At the DFT (r2SCAN) level, Li$_{2}$GdScNb$_{20}$O$_{32}$ (P1, triclinic) shows a modulus of elasticity in tension of 148 GPa.

At the DFT (r2SCAN) level, the (-241) face of Li$_{3}$Mg$_{2}$Zn$_{7}$In$_{3}$Se$_{2}$S$_{13}$ (P1, triclinic) shows an E$_{surf}$ of 0.6 J m⁻².

At the DFT (r2SCAN) level, CsTa₃WSi₈N₁₆ (P6̄m2, #187) shows a modulus of rigidity (G) of 50 GPa and a modulus of elasticity in tension of 128 GPa.

According to DFT (r2SCAN), Y$_{2}$Ag$_{2}$In (P4/mbm, tetragonal) has a bulk elastic modulus of 73 GPa.